Calculated properties

DFT-LDA gives a (110) film of Au2Al (about 8 Å thick, with In for the outermost Al) a WF of 4.5 eV.
SevenNet-0 (machine-learned potential) gives GaCoGe (space group P4/nmm, No. 129) an average volume per atom of 15 Å³/atom.
mBEEF gives the (001) surface of RuGeSi (space group P4/nmm) (21.5 Å film) (remark: doubtful: it includes the strain energy of another functional's geometry) a specific surface energy of 1.2 J m-2.
HSE predicts that the (11-20) surface of MgSc2Au4In (space group R-3m) (4.7 Å film) has a density of states within about 0.2 eV of the Fermi energy of 0.531 states/eV per atom.
HSE gives a (10-10) surface slab of AlSiO<sub>3</sub> (slab thickness of about 8 Å, surface indexed in the ordered cell) a conduction band minimum below the vacuum level of 1.7 eV.
r²SCAN predicts that the (110) surface of RbCsTe<sub>3</sub> (space group Cmc2<sub>1</sub>, No. 36) (film thickness 13.7 Å) has a calculated band gap of 1.1 eV.
HSE predicts that lead replacing tin (Pb<sub>Sn</sub>) (site 2 of 2) in SnGeO<sub>4</sub> (space group Pmmm, No. 47) (1/6 substitution) (remark: doubtful: it includes the strain energy of another functional's geometry) has an energy of substitution of 3.5 eV.
r²SCAN predicts that a neutral silicon monovacancy (V<sub>Si</sub>) (site 3 of 3) in Nb<sub>3</sub>Ti<sub>3</sub>Si<sub>4</sub> (space group Amm2, No. 38) (30-atom supercell) has a density of states within about 0.4 eV of the Fermi energy of 0.534 states/eV per atom.
r²SCAN gives Sn<sub>2</sub>PtLa<sub>2</sub> (space group C2/m, No. 12) a minimum nearest-neighbour distance of 2.741 Å.
vdW-DF2 gives Sn<sub>2</sub>GeBr<sub>6</sub> (space group P-31m, No. 162) an average volume per atom of 37 Å³/atom.
MACE-MPA-0 (machine-learned potential) predicts that VNb<sub>3</sub>S<sub>12</sub> (space group P1, No. 1) (remark: doubtful: it includes the strain energy of another functional's geometry) has a mixing enthalpy with respect to P-1 NbS<sub>3</sub> and P-1 VS<sub>3</sub> of -4.626 meV/atom.
HISS gives the (010) surface of RbAgH2Br4 (space group I222) (4.0 Å film) (remark: doubtful: it includes the strain energy of another functional's geometry) a specific surface energy of 0.1 J m-2.